Computed values

- monoclinic Al5Ir3Co2 [#12]: r2SCAN average bond length from Ir to its 8 closest atoms 2.552 Å
- orthorhombic RuIrMo6Nb8 [#69]: r2SCAN average bond length from Ir to its 8 closest atoms 2.784 Å